Ga6Se5S, sheet by GLLB-SC => electron band mass 0.19 m_0
Re2Ta2SeTe7 (P3m1, #156) by rVV10 => formation energy -0.02 eV atom⁻¹
yttrium tantalate (P-4m2, #115), cell parameters taken from InTaO4 by DFT (PBE) => frequency of the lowest Γ-point optical mode (negative values denote imaginary frequencies) -152.9 cm⁻¹
silver(III) oxide (Fdd2, #43), under uniaxial strain of -0.5% in the [001] direction by DFT (PBE) (remark: doubtful: the result may have an error that comes from the set-up or the analysis) => electron band mass 0.87 m_0
Al2GaInO6 (Cm, #8) by DFT (PBEsol) => electron band mass 0.29 m_0
Cu2Zn (I4/mmm, #139) by r2SCAN meta-GGA (remark: without LO-TO splitting) => ω_max(Γ) 198 cm⁻¹
ordered Cd0.2Zn0.8Se (I-4m2, #119), sheared by +2.25% between the [110] and [001] axes by DFT (PBE) => mean nearest-neighbour (NN) spacing 2.502 Å, shortest Cd–neighbor distance in the first coordination shell 2.655 Å, longest Cd–neighbour distance in the first coordination sphere 2.664 Å
AlIn2P2As (P3m1, #156) by r2SCAN meta-GGA => average volume per atom 24.7 Å3/atom
CdV2O6 (C2/m) by CHGNet 0.3.0 (machine-learned potential) => average volume per atom 14.5 Å3/atom
CuSn2O3 (Cmm2, #35) by PBEsol+D3(BJ) (remark: doubtful: it includes the strain energy of another functional's geometry) => formation energy -0.99 eV atom⁻¹
NbZr3C2Ge2 (Cmm2) by SevenNet-0 (machine-learned potential) => frequency of the lowest Γ-point optical mode (negative values denote imaginary frequencies) -50.31 cm⁻¹
ordered Sn0.5Ge0.5O2 (Cmmm, #65) by GW (G0W0 from PBE) => calculated band gap 2.64 eV